{"formula": "Dy-Cr-Fe-Al compound Dy2Cr2Fe12Al3", "sg": "R-3m", "case": "(11-20) face", "xc": "r2SCAN", "surface energy σ [J m⁻²]": 1.97}
{"formula": "C8F4N2", "sg": "C2", "case": "(111) face", "xc": "r2SCAN+rVV10", "surface energy σ [J m⁻²]": 0.11}
{"formula": "nickel chromium telluride (NiCr2Te4)", "sg": "Fd-3m", "case": "(211) face", "xc": "r2SCAN", "surface energy σ [J m⁻²]": 0.53}
{"formula": "Lu-Hg-In compound LuHgIn", "sg": "P6_3mc", "case": "(11-20) face", "xc": "r2SCAN", "surface energy σ [J m⁻²]": 1.13}
{"formula": "calcium tin hydride (Ca3SnH2)", "sg": "Cmcm", "case": "(131) face", "xc": "r2SCAN", "surface energy σ [J m⁻²]": 0.74}
{"formula": "CaBeO2", "sg": "P212121", "case": "(010) surface", "xc": "r2SCAN", "surface energy σ [J m⁻²]": 0.07}
{"formula": "Y3CTe", "sg": "Cmcm", "case": "(041) surface", "xc": "r2SCAN", "surface energy σ [J m⁻²]": 0.86}
{"formula": "SrZn5", "sg": "P6/mmm", "case": "(11-21) surface", "xc": "r2SCAN", "surface energy σ [J m⁻²]": 0.91}
{"formula": "Ag2MnS4Si", "sg": "I-4", "case": "(001) face", "xc": "r2SCAN", "remark": "may be polar", "surface energy σ [J m⁻²]": 0.53}
{"formula": "Cd-Zn compound Cd2Zn", "sg": "Fm-3m", "case": "(310) face", "xc": "r2SCAN", "surface energy σ [J m⁻²]": 0.45}
{"formula": "La-Hg compound La5Hg2", "sg": "C2/c", "case": "(111) face", "xc": "r2SCAN", "surface energy σ [J m⁻²]": 0.85}
{"formula": "CsAlO2", "sg": "Fd-3m", "case": "(100) surface", "xc": "r2SCAN", "surface energy σ [J m⁻²]": 1.19}
{"formula": "Ca3Ga2Hf2O12Si", "sg": "I4_1/acd", "case": "(211) face", "xc": "r2SCAN", "surface energy σ [J m⁻²]": 1.75}
{"formula": "LiZrIn6", "sg": "P4/mmm", "case": "(201) surface", "xc": "r2SCAN", "surface energy σ [J m⁻²]": 0.59}
{"formula": "SrCaYRuO6", "sg": "P21", "case": "(11-1) surface", "xc": "r2SCAN", "surface energy σ [J m⁻²]": 1.23}
{"formula": "K3VO4", "sg": "P213", "case": "(100) surface", "xc": "r2SCAN", "remark": "perhaps lowered by a distortion", "surface energy σ [J m⁻²]": 0.39}